Simulation summary

Mn2Al3Si2 [I4/mmm] / r2SCAN / bulk modulus: 166 GPa
Au1 Cd2 Rh3 Y2 [P4̄m2] / r2SCAN+rVV10 / bulk modulus: 129 GPa
Ba2Ni3Ir5 [P6/mmm] / r2SCAN (remark: the magnetic order is undecided) / largest atomic moment: 0.49 μB / magnetisation: 0.07 T / size of the spin polarisation at Fermi level: 14 % / lead of parallel spins over the best other order: 1 meV per magnetic atom
orthorhombic MnAl₆ / r2SCAN / gain of a spin spiral over the lowest collinear order: 0.0 meV per magnetic atom / share of a twist's cost that competing couplings take away: 20 % / angle from collinear of the spiral's nearest spins that turn: 0.00 ° / twist of the spin spiral: 0 ° per nm
Mg2NiTi5N8 [C2/m] / r2SCAN / bulk modulus: 247 GPa
Rh1 S4 V1 [P2₁/c] / r2SCAN+rVV10 / formation energy: -0.72 eV/atom
Cu2 Ge2 O5 [P1̄] / r2SCAN / formation energy: -1.31 eV/atom
Ir1 Ni1 O6 Sr1 [P312] / r2SCAN+U / magnetic moment: 0.00 μB/atom
Mn1 O3 Po1 [Pnma] / r2SCAN+U / density: 7.93 g/cm³ / energy above competing phases: 36 meV/atom
B2 Be15 C6 Si1 [Imm2], (100) surface plane / r2SCAN / surface energy: 1.97 J/m2
K5 Te12 Ti6 [Pm] / r2SCAN+rVV10 (remark: the magnetic order is undecided) / largest atomic moment: 0.84 μB / magnetisation: 0.08 T / size of the spin polarisation at Fermi level: 100 % / lead of parallel spins over the best other order: 0.0 meV per magnetic atom
Ag2 Cl5 Mn1 [P1] / HSE06 / formation energy: -0.90 eV/atom